| compound | case | method | remark | per-cell infrared absorption intensity for light polarized normal to the surface [km/mol] |
|---|---|---|---|---|
| Ir(111), with a quarter layer of O in fcc hollows (2×2) | band of the rock of CH3 bonded to C (mixed with the C-C stretch of CH3 bonded to C; one mode per cell) at the reacting site after the step Ru(EtCp)2 → C14H17Ru* + H* (Ru(EtCp)2 dissociates at a C-H bond of an ethyl's CH3), 1.0 nm² cell | r2SCAN+rVV10 | not checked against measurements; the product may have lower forms | 0.1 |
| silicon (100)-(2×1) surface with one OH group and one hydrogen atom per dimer and the groups lined up on one side of the row | band of the Hf-N stretch of N bonded to two C and Hf (3 modes per cell) at the reacting site after the step O-H* + Hf(NEtMe)4 → O-Hf(NEtMe)3* + HNEtMe, computational cell 1.2 nm² in area | rev-vdW-DF2 | not checked against measurements; the product may have lower forms | 2.2 |